* hydroxylated α-cristobalite SiO2(101) (single silanols, 4.9 OH/nm²), band of the bend of OH bonded to Si (the highest in wavenumber of 3 such; one mode per cell) at the reacting site after the step O-H* + Si(nPr)(OMe)3 → O-Si(nPr)(OMe)2* + MeOH, A_cell = 1.6 nm²: rev-vdW-DF2 (remark: not checked against measurements; the product may have lower forms) surface-normal component of the infrared intensity per cell 3.1 km/mol
* dissociative attachment (e + AsI → As + I⁻, gas phase): PBE0-D3(BJ)//ωB97X-D3(BJ) (remark: not checked against measurements) 0 K thermochemical limit for the reaction -0.75 eV
* wurtzite GaN with Be on 16.7% of the cation sites and Zr on 16.7% of the cation sites, stress-free, one quasi-random Ga32Be8Zr8N48 cell, single domain: r2SCAN+rVV10 (remark: this method missed its lab check) d33 piezoelectric coefficient 10.6 pm/V, d31 piezoelectric coefficient -4.2 pm/V, d15 piezoelectric coefficient -2.4 pm/V, substrate-clamped piezoelectric response d33,f along c 6.99 pm/V
* phosphorus replacing a dangling-bond carbon atom back-bonded to three silicon atoms close to the interface of SiO2 with the polar surfaces of 4H-SiC, 4H-SiC(000-1) C-face/SiO2, interface no. 2, 1.0 Å on the semiconductor side: HISS (remark: one site in one model; shallow levels aren't counted) stable charge state q for all Fermi levels in the 4H-SiC gap 0.00 e